[r²SCAN molecular dynamics] Ge(100)-(2×1):OH,H (one OH and one H per dimer, same-side OH ordering along the row), recoil ejection of H from the surface, single recoil event of 5.664 eV, outermost H knocked outward at 0° to the surface normal, 1 H-O bond to the substrate, 1.28 nm² supercell at 0 K: restoring force on H at 1.72 fs = 5.11 eV/Å, restoring force on H at 3.96 fs = 4.48 eV/Å, restoring force on H at 8.47 fs = 0.85 eV/Å, restoring force on H at 14.99 fs = 0.05 eV/Å, restoring force on H at 22.67 fs = 0.03 eV/Å
[DFT-r2SCAN] TaN (space group Fm-3m, cubic), free-standing 1.87 nm thick (110) film, 12-layer slab at 300 K, current in the [1-10] direction, from site projections within atomic spheres (remark: magnetic here, unlike the bulk, perhaps spuriously): ballistic conductance projected onto layer 1 from the top (Ta + N), normalized to the total = 11.4 %, ballistic conductance projected onto layer 2 from the top (Ta + N), normalized to the total = 7.0 %, ballistic conductance projected onto layer 3 from the top (Ta + N), normalized to the total = 7.2 %, ballistic conductance projected onto layer 4 from the top (Ta + N), normalized to the total = 8.3 %, ballistic conductance projected onto layer 5 from the top (Ta + N), normalized to the total = 8.0 %, ballistic conductance projected onto layer 6 from the top (Ta + N), normalized to the total = 8.0 %
[HSE06 on r²SCAN geometries] amorphous InZnO_x (In/Zn = 1/1), Zn atom (bonded to 4 O at 1.94 to 2.03 Å), defect-free quenched configuration #6 (remark: such values missed their lab check; a learned potential made the glass): ⁶⁷Zn quadrupole coupling constant (C_Q) = 13.7 MHz
[r²SCAN ΔSCF on r²SCAN+rVV10 geometries] diamond(100)-(2×1), with one H on each dimer atom, O atom (in OH; bonded to H, and to C of the surface) of reacted atomic O (turned into OH (with H from the slab, on C)), coverage = 0.99/nm2 (remark: other products may be lower): EB(O 1s) (adsorbate-free surface E_vac = 0, calibrated to one experimental line) = 536.70 eV
[DFT-r2SCAN] beta-SiC, antisite carbon on the silicon sublattice neighboring substitutional oxygen on the carbon site, 3C polytype, charge +2, C3v symmetry, local vibrational mode: the only one, 2-fold degenerate (remark: may lie within the host's longitudinal optical band): harmonic frequency ω = 1013 cm⁻¹, harmonic wavenumber ν̃ with the defect's carbon-12 atom replaced by carbon-13 = 993 cm⁻¹
[DFT-r2SCAN] O at an interstitial site in amorphous In-Ga oxide (In:Ga = 1:2 at. ratio), site hosting a peroxide anion at net defect charge 0, cation–O distances 1.95 Å (Ga) and 2.25 Å (In) for one atom, 1.97 Å (Ga) and 2.30 Å (In) for the other, electron chemical potential at the CBM, ½O2 reference state (remark: a learned potential made the glass; not checked against measurements, and a related check on crystals missed; one site in one model): energy of formation for charge state 0 = 0.71 eV
[DFT-PBEsol] Sn_Ti substitutional defect at the (113) twin boundary in C54-type TiSi2, one solute atom per 0.72 nm², Miller indices for the setting with short a, intermediate b and long c (remark: not checked against measurements; the solute relaxes over 1 Å off that site): solute segregation energy to the energetically preferred site from a substitutional site in bulk TiSi2 (negative if bound) = -1.93 eV
[DFT-r2SCAN] amorphous InZnO_x (In/Zn = 1/2), In atom (bonded to 6 O; 3.78 Å from the defect) at interstitial H (charge -1; as a hydroxyl; nearest metals In at 2.4 Å, Zn at 2.5 Å, Zn at 2.5 Å, In at 2.6 Å and Zn at 3.4 Å) (remark: such values missed their lab check, which had only other elements; a learned potential made the glass; it may ionize in a larger cell; metals trap two of the electrons, and in HSE06 such forms are almost never as stable as charge +1): indium-115 quadrupolar coupling C_Q = 166 MHz, asymmetry parameter of the nuclear quadrupole interaction = 0.51
[rev-vdW-DF2] reaction Cu(P(CH3)3)(acac)* → Cu(CH3C(O)CHC(CH2)O)(P(CH3)3)* + H* on Al-terminated θ-CuAl2(001) precovered with 15.9 Al per nm², 1.83 nm² cell, acac: acetylacetonate (remark: this method missed its lab check on clean surfaces' barriers; the surface itself rearranges; the clean surface was searched harder than the layer; it binds differently on the clean surface): coverage-induced shift of the transition-state energy from its clean-surface value, both relative to the gas phase = 0.35 eV
[DFT-PBEsol] P diffusion along the coincidence interface of Cu(111) with bcc Ta(110), matched at 14:10 surface cells, rotated by 10.2°, Ta strained by 3.1% and -2.7% (remark: the same calculation in r2SCAN missed its lab check; an idealized interface): E_seg relative to the most stable bulk Cu site (negative = bound) = -0.65 eV
[HSE06-D3(BJ)//r²SCAN+rVV10] NH2/NH-terminated β-Si3N4(0001) (6.0 NH2 nm⁻², 6.0 NH nm⁻²), reaction N-H* + Mn(iPr-amd)2 → N-Mn(iPr-amd)* + HiPr-amd (first ligand exchange; iPr-amd = N,N'-diisopropylacetamidinato), lateral cell area of 1.50 nm² (remark: r2SCAN+rVV10 missed its lab check on barriers; a higher saddle may lie on the way): transition-state energy relative to the adsorbed state = 0.51 eV, apparent activation energy (TS relative to the separated reactants) = -0.65 eV, energy barrier of the reverse surface reaction, from adsorbed products = 0.18 eV, overall activation energy, largest rise from any state to a later one, with desorption included = 1.27 eV
[DFT-r2SCAN] interstitial O at the interfaces of SiO2 on both polar surfaces of Al0.25Ga0.75N, 2.4 Å into the Al0.25Ga0.75N from interface 2, the N face, (000-1), of Al0.25Ga0.75N against SiO2, bonded to 2 Al + 2 Ga at charge +2, bonded to 2 Al + 1 Ga at charge -2 (remark: one site in one model; includes a wider rearrangement of the stack; not converged with the cell's size; an unsure charge correction; the same calculation in HSE06 missed its lab check): Hubbard U of the defect level, U_eff, with q = -1 as the middle charge state = -0.72 eV
[DFT-HSE06] H at an interstitial site in amorphous In-Ga oxide (In:Ga = 3:1 at. ratio), site-averaged (17 sites), 2 In around each site (remark: a learned potential made the glass; probably too shallow; leaves out levels buried in the valence band; some of its traps are shallow in r2SCAN, and may ionise in a larger cell): filled Kohn-Sham defect level of H relative to the conduction band minimum (CBM) in the -1 charge state = -1.71 eV
[DD-r²SCAN] baddeleyite (ZrO2), substitutional nitrogen on the oxygen site, O site, CN = 4 (Zr), d_avg = 2.21 Å, M = 1 μB (q = 0), 0 μB (q = -1), metastable at q = 0 (remark: one charge is never the lowest (negative U); such barriers missed their lab check, and real ones can be far lower): classical barrier for electron capture at charge state 0 (configuration-coordinate diagram) = 1.60 eV, Marcus electron-capture barrier, q = 0 = 1.76 eV
[DFT-PBEsol] α-cristobalite SiO2(101) slab bearing 4.9 single silanols (≡Si-OH) per square nanometer of surface, band of the bend of OH bonded to Hf and Si (mixed with the Si-O stretch of OH bonded to Si; bend of OH bonded to Si; the higher in wavenumber of 2 such; 2 modes per cell) at the reacting site before the step Hf-O-H* + SiH(NMe2)3 → Hf-O-SiH(NMe2)2* + HNMe2 (earlier: HfCl4 binds at O-H and loses Cl as HCl, then H2O replaces the grafted group's Cl with OH, releasing HCl (three times)), A_cell = 1.6 nm² (remark: such values missed their lab check in r2SCAN+rVV10): harmonic vibrational frequency (intensity-weighted average) = 972 cm⁻¹
[DFT-r2SCAN] amorphous GaZnO_x (Ga/Zn = 1/5), Zn atom (bonded to 4 O at 1.88 to 2.27 Å), defect-free quenched configuration #5 (remark: such values missed their lab check; a learned potential made the glass): ⁶⁷Zn quadrupole coupling constant (C_Q) = 26.5 MHz, asymmetry parameter of the nuclear quadrupole interaction = 0.50